| crystal | space group | system | method | remark | result |
|---|---|---|---|---|---|
| the gas-phase ion-pair formation e⁻ + C2F5Cl → C2F5⁺ + Cl⁻ + e⁻ | - | parent molecule: chloropentafluoroethane | CCSD(T)//ωB97X-D3(BJ) | not checked against measurements | minimum energy thermochemically required for the reaction at 0 K 9.36 eV |
| bare Ru(0001) | - | S atom (bonded to 4 F, and to 2 Ru of the surface) of intact adsorbed SF4, coverage 0.99 per nm² | RPBE ΔSCF on r2SCAN+rVV10 geometries | its lab check passed, but had no case like this; at best metastable, as a reacted form is lower | binding energy of the S 2p3/2 photoemission line (zero at the Fermi level, calibrated using one measured line) 166.27 eV |
| substitutional Cl at the O site in a-InGaZnO with In:Ga:Zn = 1:2:1 | - | charge +1, as a chloride ion, with Cl bonded to Ga at 2.38 Å, Zn at 2.46 Å | r2SCAN | a learned potential made the glass | highest harmonic wavenumber of the defect with the host atoms frozen 250 cm-1; net Bader charge of that chlorine atom -0.65 e |
| WF6 adsorbed on fluorinated bixbyite Y2O3(111), with 3.1 bridging F per nm² | - | coverage 0.52 per nm², intact | rev-vdW-DF2//r2SCAN+rVV10 | not checked against measurements | ΔE_ads (negative means binding) -2.24 eV |
| amorphous Ga-Zn oxide (Ga:Zn = 5:1) | - | O atom (bonded to 3 Ga; 3.10 Å from the defect) at an O vacancy holding one H (charge -1; as H on metal; the missing O was bonded to 3 Ga; nearest metals Ga at 1.5 Å, Ga at 1.7 Å, Ga at 2.1 Å, Ga at 3.2 Å and Ga at 3.4 Å) | r2SCAN | such values missed their lab check; a learned potential made the glass; metals trap two of the electrons, and in HSE06 such forms are almost never as stable as charge +1 | C_Q(¹⁷O) 5.95 MHz; quadrupolar asymmetry parameter η_Q 0.71 |
| tetragonal LuCu₄Al₈ | I4/mmm | r2SCAN-optimized geometry | r2SCAN | - | mean Fermi velocity v_F 7.04 ×10⁵ m/s |
| α-quartz SiO₂ | - | interstitial nitrogen atom, charge -2, spin 1/2, about C1 symmetry, nucleus: Si with 4 O at 1.58 to 1.63 Å, 4.13 Å from the atom with the most spin | HSE06 | this charge is never the stable one | Voronoi spin population of the atom 0.000 electrons |
| pristine W(110) | - | C atom (bonded to 2 H and C, and to 3 W of the surface) of intact adsorbed (2,4-dimethylpentadienyl)(ethylcyclopentadienyl)ruthenium, areal coverage of 0.88 per square nanometer | RPBE ΔSCF on r2SCAN+rVV10 geometries | its lab check passed, but had no case like this; partly dissociated, with a bond stretched by over 18% | binding energy of the C 1s photoemission line (zero at the Fermi level, calibrated using one measured line) 284.78 eV |